DFT results

r2SCAN+rVV10 gives a surface Zr atom (bonded to 6 O, and to N of the adsorbate; 1.5 Å below the adsorbate-free surface's top heavy atom; one of 2 alike) beside the adsorbed product of the step O-H* + Hf(NMe2)4 → O-Hf(NMe2)3* + HNMe2 on hydroxylated m-ZrO2(-111) at a bridging OH coverage of 4.5 nm⁻² (adsorbed at an areal density of 0.75/nm²) (remark: the product may have lower forms) a shortest bond length Zr-O of 2.08 Å, a longest bond length Zr-O of 2.31 Å and a bond length Zr-N (to the adsorbate) of 2.43 Å.